When Pd1 Si2 (space group I4/mcm, tetragonal) is calculated with TM, the formation energy from the elements is -0.21 eV per atom.